Simulation summary

## a-InGaZnO (In:Ga:Zn = 1:3:6), O atom (bonded to 1 In, 1 Ga and 1 Zn; to 1 In and 2 Ga without the defect; 3.18 Å from the defect) at an O vacancy holding one H (charge +1; as H on metal; the missing O was bonded to 2 In, 1 Ga and 1 Zn; nearest metals In at 1.8 Å, Zn at 2.2 Å, Ga at 2.2 Å, In at 2.5 Å and Zn at 3.4 Å)
DFT-r2SCAN results
remark: such values missed their lab check; a learned potential made the glass; includes a lasting rearrangement of the glass
¹⁷O quadrupolar coupling constant C_Q: 3.69 MHz
electric-field-gradient (EFG) asymmetry η: 0.64

## amorphous In-Ga-Zn oxide (In:Ga:Zn = 1:1:4), O atom (bonded to 4 Zn at 1.90 to 2.01 Å), defect-free, quenched sample 3
r2SCAN with semicore states results
remark: such values missed their lab check; a learned potential made the glass
¹⁷O quadrupolar coupling constant C_Q: -1.39 MHz

## melt-quenched amorphous InGaZnO<sub>4</sub> (quench rate 3 K/ps), O atom (bonded to 3 Ga; 3.04 Å from the defect) at an O vacancy holding one H (charge +1; as H on metal; the missing O was bonded to 3 In; nearest metals In at 1.9 Å, In at 2.2 Å, In at 2.3 Å, Ga at 2.9 Å and Ga at 3.5 Å)
DFT-r2SCAN results
remark: such values missed their lab check; a learned potential made the glass
¹⁷O quadrupolar coupling constant C_Q: 5.32 MHz
electric-field-gradient (EFG) asymmetry η: 0.55

## a-InGaZnO (In:Ga:Zn = 2:3:1), O atom (bonded to 3 In; 3.50 Å from the defect) at an O vacancy (charge 0; the missing O was bonded to 1 In and 3 Ga; nearest metals In at 1.8 Å, Ga at 2.0 Å, Ga at 2.3 Å, Ga at 2.3 Å and Zn at 3.5 Å)
LAK on r2SCAN geometries results
remark: such values missed their lab check; a learned potential made the glass; the sign means little, as η is near 1
¹⁷O quadrupolar coupling constant C_Q: 4.58 MHz

## a-In<sub>2</sub>O<sub>3</sub>, O atom (bonded to 4 In; 3.18 Å from the defect) at interstitial H (charge -1; as H on metal; nearest metals In at 1.8 Å, In at 2.0 Å, In at 3.1 Å, In at 3.4 Å and In at 3.4 Å)
LAK on r2SCAN geometries results
remark: such values missed their lab check; a learned potential made the glass; usually not the lowest form at this charge; includes a lasting rearrangement of the glass
¹⁷O quadrupolar coupling constant C_Q: 2.01 MHz

## amorphous In-Ga-Zn oxide (In:Ga:Zn = 1:1:2), O atom (bonded to 2 In and 1 Ga; 2.72 Å from the defect) at an O vacancy holding one H (charge -1; as H on metal; the missing O was bonded to 2 Ga and 1 Zn; nearest metals In at 1.8 Å, Zn at 2.1 Å, Ga at 2.7 Å, In at 3.0 Å and Ga at 3.1 Å)
DFT-r2SCAN results
remark: such values missed their lab check; a learned potential made the glass; it may ionize in a larger cell; metals trap two of the electrons, and in HSE06 such forms are almost never as stable as charge +1
¹⁷O quadrupolar coupling constant C_Q: 4.60 MHz
electric-field-gradient (EFG) asymmetry η: 0.32

## a-InGaZnO (In:Ga:Zn = 4:1:1), O atom (bonded to 2 In and 1 Ga at 1.85 to 2.25 Å), defect-free, quenched sample 3
HSE06 on r2SCAN geometries results
remark: such values missed their lab check; a learned potential made the glass
¹⁷O quadrupolar coupling constant C_Q: 5.84 MHz

## Ga-Zn-O in the amorphous phase (Ga:Zn at. ratio 1:5), O atom (bonded to 1 Ga and 3 Zn; 3.54 Å from the defect) at an O vacancy holding one H (charge -1; as H on metal; the missing O was bonded to 1 Ga and 2 Zn; nearest metals Zn at 1.8 Å, Zn at 2.1 Å, Zn at 2.7 Å, Zn at 2.7 Å and Ga at 2.9 Å)
LAK on r2SCAN geometries results
remark: such values missed their lab check; a learned potential made the glass; metals trap two of the electrons, and in HSE06 such forms are almost never as stable as charge +1
¹⁷O quadrupolar coupling constant C_Q: -2.96 MHz

## Ga-Zn-O in the amorphous phase (Ga:Zn at. ratio 1:1), O atom (bonded to 3 Ga; 3.99 Å from the defect) at interstitial H (charge +1; as a hydroxyl; nearest metals Ga at 2.2 Å, Zn at 2.4 Å, Zn at 2.5 Å, Zn at 2.6 Å and Ga at 2.7 Å)
LAK on r2SCAN geometries results
remark: such values missed their lab check; a learned potential made the glass
¹⁷O quadrupolar coupling constant C_Q: 4.40 MHz

## a-InGaZnO (In:Ga:Zn = 2:2:1), O atom (bonded to 2 In and 1 Ga at 1.88 to 2.18 Å), defect-free, quenched sample 1
DFT-r2SCAN results
remark: such values missed their lab check; a learned potential made the glass
¹⁷O quadrupolar coupling constant C_Q: 4.98 MHz
electric-field-gradient (EFG) asymmetry η: 0.60

## a-InGaZnO (In:Ga:Zn = 2:1:3), O atom (bonded to 2 In, 1 Ga and 1 Zn; 2.65 Å from the defect) at interstitial H (charge -1; as H on metal; nearest metals Ga at 1.6 Å, Ga at 2.0 Å, Zn at 2.6 Å, Zn at 3.1 Å and In at 3.3 Å)
HSE06 on r2SCAN geometries results
remark: such values missed their lab check; a learned potential made the glass; usually not the lowest form at this charge
¹⁷O quadrupolar coupling constant C_Q: 2.38 MHz

## In-Ga-O in the amorphous phase (In:Ga at. ratio 3:1), O atom (bonded to 3 In and 1 Ga; 3.56 Å from the defect) at interstitial H (charge -1; as a hydroxyl; nearest metals In at 2.7 Å, In at 2.7 Å, In at 2.7 Å, In at 2.8 Å and In at 2.9 Å)
LAK on r2SCAN geometries results
remark: such values missed their lab check; a learned potential made the glass; it may ionize in a larger cell; metals trap two of the electrons, and in HSE06 such forms are almost never as stable as charge +1
¹⁷O quadrupolar coupling constant C_Q: 3.09 MHz